| formula | symmetry | system | functional | remark | result |
|---|---|---|---|---|---|
| monoclinic Nb1 Se1 Te2 | Pm | - | r2SCAN+D3(BJ) | - | average DOS within approximately ±0.4 eV of the Fermi level 0.456 states/eV per atom |
| cubic Hf1 Ir2 Zn1 | Fm3̄m | neutral vacant hafnium site (Va_Hf), 32-site supercell | HSE06 | doubtful | average DOS within approximately ±0.4 eV of the Fermi level 0.236 states/eV per atom |
| orthorhombic Co3 Ga2 Ge1 | Cmmm | germanium-site silicon (Si_Ge), sublattice concentration 1/4 | r²SCAN | - | average DOS within approximately ±0.4 eV of the Fermi level 0.363 states/eV per atom; electron spin polarization in an energy window around EF 23.71 %; total spin moment per cell 7.544 μ_B; largest local spin magnetic moment μ_spin 0.747 μ_B |
| trigonal Ge1 Pt2 | P31m | germanium-site beryllium (Be_Ge) (site 1 of 2), sublattice concentration 1/9 | HSE06 | - | average DOS within approximately ±0.4 eV of the Fermi level 0.251 states/eV per atom |
| rhombohedral C6 Ge1 Si5 Sn2 | R3m | - | optB86b-vdW | - | average DOS within approximately ±0.4 eV of the Fermi level 0.097 states/eV per atom |
| Ag4BiSb | F-43m | - | HSE06 | doubtful | average DOS within approximately ±0.4 eV of the Fermi level 0.361 states/eV per atom |
| orthorhombic Co1 Ir2 Ni3 Pd2 Si4 | Fmm2 | - | r²SCAN | - | average DOS within approximately ±0.4 eV of the Fermi level 0.489 states/eV per atom; isotropic shear modulus μ (Hill approximation) 76.40 GPa; Young's modulus (Voigt–Reuss–Hill average) 206.6 GPa; ΔH_mix relative to IrPdNi₂Si₂ (P4mm) and IrPdCo₂Si₂ (P4mm) 2.484 meV atom⁻¹; Voigt-Reuss-Hill Poisson ratio ν_VRH 0.352; longitudinal acoustic velocity (polycrystalline average) 5.618 km s⁻¹ |
| Ba2Zn4Ga3Ge | C222 | neutral Ga vacancy (5-fold site), 30-atom cell | r²SCAN | - | average DOS within approximately ±0.4 eV of the Fermi level 0.422 states/eV per atom |
| Ni2GaSi | P4/mmm | Zn substituting for Ni, 1 in 16 | SOGGA | - | average DOS within approximately ±0.4 eV of the Fermi level 0.270 states/eV per atom |
| cubic Ba3 Mg1 O1 | Pm3̄m | - | HSE06 | - | average DOS within approximately ±0.4 eV of the Fermi level 0.769 states/eV per atom; isotropic shear modulus μ (Hill approximation) 7.27 GPa; Young's modulus (Voigt–Reuss–Hill average) 20.02 GPa; elastic stiffness coefficient c11 27.91 GPa; elastic stiffness coefficient c12 26.67 GPa; elastic stiffness coefficient c44 21.36 GPa |
| famatinite Cu₃SbS₄ | - | sulfur-site bismuth (Bi_S), sublattice concentration 1/16 | HSE06 | - | average DOS within approximately ±0.4 eV of the Fermi level 0.100 states/eV per atom |
| orthorhombic Cu2 Mo1 Ni3 Ru2 | Pmm2 | - | HSE06 | - | average DOS within approximately ±0.4 eV of the Fermi level 0.682 states/eV per atom; frequency of the highest optical mode at Γ in the computed cell 282.7 cm⁻¹ |